DFT results

crystal, space group, system, functional, remark, anisotropic hf constant b(¹⁸¹Ta) (defined by A∥ = a + 2b) [MHz]
HfO2, Pca21, "Ta on Hf's site, charge -1, spin 1, about C1 symmetry, nucleus: Ta with 7 O at 2.12 to 2.31 Å, part of the defect and with the most spin", PBEsol on HSE06 geometries, "transition-metal guests' couplings missed their lab check; the electron may be partly the host's own; the orbital term is left out, and may be large; the isotropic part lacks core polarization", 14.7